Formula & Space group & Theory & Theoretical energy difference ΔE (absorption onset minus band gap) [eV] & Lowest photon energy with direct absorption coefficient α_dir ≥ 10 μm⁻¹ [eV] & Direct optical absorption coefficient α at λ = 589 nm [per μm] & Limiting efficiency of a 0.5-micrometre-thick solar cell based on the direct absorption spectrum [%] \\
\hline
LiTlSn2Br6 & R3 & r²SCAN+rVV10 shifted to the HSE06 gap & 0.12 & 3.16 & 0.00 & 12.8 \\